{"formula": "MnO2", "sg": "P42nm", "case": "neutral Mn vacancy, 36-atom cell", "xc": "RPBE+U", "remark": "doubtful: the moment doesn't fit the electron count, so bands are partly filled on this k-mesh", "total spin moment ms of the cell [Bohr magnetons]": 0.893, "largest on-site spin moment [Bohr magnetons]": 2.954}
{"formula": "Zn5S3Te2", "sg": "No. 5", "xc": "r²SCAN", "remark": "doubtful: it includes the strain energy of another functional's geometry", "formation energy [eV/atom]": -0.78}
{"formula": "CdZnS2", "sg": "P3m1", "xc": "r²SCAN", "calculated largest energy gap near the Fermi level [eV]": 1.769, "calculated gap between the highest occupied and lowest unoccupied levels [eV]": 1.769}
{"formula": "ZnAg3", "sg": "Imm2", "xc": "PBE+D3(BJ)", "remark": "doubtful: it includes the strain energy of another functional's geometry", "mixing energy relative to Zn and Ag in the P63/mmc structure [meV atom⁻¹]": -32.27}